First-principles data

crystal & space group & case & theory & nearest-neighbour N–Te distance, charge state +2 [angstrom] & nearest-neighbour N–Te distance, charge state +1 [angstrom] & nearest-neighbour N–Te distance, charge state 0 [angstrom] & nearest-neighbour N–Mg distance, charge state -1 [angstrom] \\
\hline
ordered Mg$_{0.75}$Cd$_{0.25}$Te & P$\bar{4}$3m & N interstitial ($\mathrm{N_{i}}$), chemically ordered alloy & HSE06 hybrid DFT & 1.93 & 1.93 & 2.01 & 2.02 \\